| Compound | System | Functional | Remark | ⁴³Ca Fermi-contact hyperfine constant [MHz] | Anisotropic ⁴³Ca hyperfine constant b (A∥ = a + 2b) [MHz] |
|---|---|---|---|---|---|
| aluminum nitride (AlN) | (Ca$_{\mathrm{Al}}$ + Zr$_{\mathrm{Al}}$) complex, charge -1, spin 1/2, about Cs symmetry, nucleus: Ca with 4 N at 2.19 to 2.26 Å, part of the defect, 3.23 Å from the atom with the most spin | HSE | the isotropic part lacks core polarization | 0.90 | -0.71 |